| Crystal | Space group | Case | Method | Surface energy γ [J m⁻²] |
|---|---|---|---|---|
| intermetallic TaW7 | P4/mmm, no. 123 | (1 0 2) surface plane | DFT-r2SCAN | 3.7 |
| SnSiTe2 | Pm | (110) surface | r2SCAN+rVV10 | 0.3 |
| intermetallic YNb6Sn6 | P6/mmm, no. 191 | (10-10) surface plane | DFT-r2SCAN | 1.7 |
| Zr5CuBi3 | P63/mcm | (11-20) surface | r2SCAN+rVV10 | 1.5 |
| Ag2Ga2TeSe3 | C2 | (30-1) surface | r2SCAN+rVV10 | 0.5 |
| hafnium zirconium oxide (Hf3Zr9O4) | R32, no. 155 | (10-14) surface plane | DFT-r2SCAN | 2.1 |
| NbMo5 | Cmmm | (021) surface | r2SCAN+rVV10 | 3.5 |
| titanium chromium carbide (TiCrC2) | P6_3/mmc, no. 194 | (10-10) surface plane | DFT-r2SCAN | 2.1 |